With MS0, we obtain for Pt$_5$MgAs in P4/mmm a density of states within about 0.4 eV of the Fermi level of 0.398 states/eV per atom.
With PBEsol, we obtain for the point defect W$_\text{Al}$ in AlMn in Pm-3m (6.25% W doping) a density of states within about 0.4 eV of the Fermi level of 0.945 states/eV per atom, a spin polarisation near the Fermi level of -76.35 %, a net spin moment of the cell of 26.57 μB and a largest spin moment on one atom of 1.915 μB.
With LDA, we obtain for the neutral point defect V$_\text{Au}$ (next to 3 Au, 4 Rh and 7 Zn) in Zn$_4$Au$_3$Rh$_2$ in P-3m1 (36-atom host supercell) a density of states within about 0.4 eV of the Fermi level of 0.280 states/eV per atom.
With optB88-vdW, we obtain for the neutral point defect V$_\text{N}$ in Ti$_4$PbZnN$_2$ in P-6m2 (32-atom host supercell) a density of states within about 0.4 eV of the Fermi level of 0.667 states/eV per atom.
Calculations on Ta6Cu3Pd in Amm2 with PBEsol (remark: doubtful: it relaxed to a cell whose proportions differ from the given one's by over 8%) yield a density of states within about 0.4 eV of the Fermi level of 0.614 states/eV per atom and an energy of mixing from Ta3Pd2 and Ta3Cu2 in the I4/mmm structure of -14.54 meV/atom.
With HSE12s, we obtain for the point defect In$_\text{Al}$ in AlPdSrBa in R3m (substituted fraction x = 1/7) a density of states within about 0.4 eV of the Fermi level of 0.782 states/eV per atom.
Calculations on the point defect C$_\text{O}$ in Zr$_6$NO in R32 (substituted fraction x = 1/4) with vdW-DF3-opt2 yield a density of states within about 0.4 eV of the Fermi level of 0.789 states/eV per atom.
With PBEsol, we obtain for the neutral point defect V$_\text{Cu}$ (site 1 of 2) in GaCu$_6$Au in P-6m2 (24-atom host supercell) a density of states within about 0.4 eV of the Fermi level of 0.294 states/eV per atom.